First-principles data

Within r2SCAN-D4/SMD//B3LYP-D4, cleavage of the Ti–O bond of TiF3–OSi(OH)3, a molecular model of titanium silicate, by HF together with H3O⁺ in water (3 further explicit waters, etchant at 1 mol/L, its parts already together, a path on which the metal first binds the new group) (remark: this method missed its lab check; the change with temperature is unreliable; the metal has fewer neighbors than in many solids, so may react far more easily than its film; the metal may hold too few waters; ωB97M-V's barriers on metals are below measured ones; forms with a further bridge, which can be much lower, were left out) is found to have a common logarithm of the transition-state theory (TST) rate per bond per second with 1 molar pre-associated etchant at 80 °C of 8.1. Within DLPNO-CCSD(T)/CBS//B3LYP-D4 plus ωB97M-V/SMD solvation, Ge–Si bond cleavage in GeH2F-SiH3 (a cluster model of SiGe) by F⁻ in aqueous solution (3 further explicit waters, etchant at 1 mol/L, direct path with no adduct) (remark: this method missed its lab check; the change with temperature is unreliable; ωB97M-V's barriers for Ge and SiGe are far above those from measured etch rates) is found to have a log10 of the reaction rate per bond in 1/s from the Eyring equation at 80 °C with 1 M etchant of -12.0. Within PBE0-D3(BJ)/SMD//B3LYP-D4, the aqueous cleavage of the Al-N bond of Al(OH)F(H2O)-NHAl(OH)2(H2O) (a cluster model of AlN) by OH⁻ (3 further explicit waters, etchant at 1 mol/L, hydrolysis) (remark: this method missed its lab check; the change with temperature is unreliable; the metal has fewer neighbors than in many solids, so may react far more easily than its film; the metal may hold too few waters; ωB97M-V's barriers on metals are below measured ones; forms with a further bridge, which can be much lower, were left out) is found to have a log10 of the reaction rate per bond in 1/s from the Eyring equation at 80 °C with 1 M etchant of 5.5. Within r2SCAN-D4/SMD//B3LYP-D4, the aqueous cleavage of the Sn-O bond of Sn(CH3)2(OH)-OSn(OH)2CH3 (a cluster model of a tin-oxo resist) by acid hydrolysis with H3O⁺ (3 further explicit waters, etchant at 1 mol/L, hydrolysis) (remark: this method missed its lab check; the change with temperature is unreliable; rough, as its top isn't a saddle; the metal has fewer neighbors than in many solids, so may react far more easily than its film; the metal may hold too few waters; ωB97M-V's barriers on metals are below measured ones; forms with a further bridge, which can be much lower, were left out) is found to have a log10 of the reaction rate per bond in 1/s from the Eyring equation at 80 °C with 1 M etchant of 7.8 and a log10 of the reaction rate per bond in 1/s from the Eyring equation at 160 °C with 1 M etchant of 8.9. Within ωB97M-V/C-PCM//B3LYP-D4, Si–O bond cleavage in Si(OH)3-OH by F⁻ in aqueous solution (2 further explicit waters, etchant at 1 mol/L, associative path) (remark: this method missed its lab check; the change with temperature is unreliable) is found to have a log10 of the reaction rate per bond in 1/s from the Eyring equation at 80 °C with 1 M etchant of 3.2. Within PBE0-D3(BJ)/SMD//B3LYP-D4, aqueous-phase rupture of the Si–O linkage by H3PO4 in zirconium silicate modeled as the cluster SiF3-OZr(OH)3 (3 further explicit waters, etchant at 1 mol/L, associative path) (remark: this method missed its lab check; the change with temperature is unreliable; rough, as its top isn't a saddle; the metal has fewer neighbors than in many solids, so may react far more easily than its film; the metal may hold too few waters; forms with a further bridge, which can be much lower, were left out) is found to have a log10 of the reaction rate per bond in 1/s from the Eyring equation at 80 °C with 1 M etchant of 4.2 and a log10 of the reaction rate per bond in 1/s from the Eyring equation at 160 °C with 1 M etchant of 6.0. Within PBE0-D3(BJ)/SMD//B3LYP-D4, the reaction Si(SiH3)F2-SiH3 + HF2⁻ (Si-Si cleavage, aqueous, Si cluster model) (4 further explicit waters, etchant at 1 mol/L, associative path) (remark: this method missed its lab check; the change with temperature is unreliable) is found to have a log10 of the reaction rate per bond in 1/s from the Eyring equation at 80 °C with 1 M etchant of 2.5. the aqueous cleavage of the Si-O bond of Si(OSiH3)2F-OSiH3 (a cluster model of SiO2) by HO2⁻ (keeping its O-O bond) (3 further explicit waters, etchant at 1 mol/L, associative path) was studied in LC-ωPBE-D3(BJ)/SMD//B3LYP-D4 (remark: this method missed its lab check; the change with temperature is unreliable; another of the molecules may react from a side branch more easily), where its log10 of the reaction rate per bond in 1/s from the Eyring equation at 80 °C with 1 M etchant equals 3.0.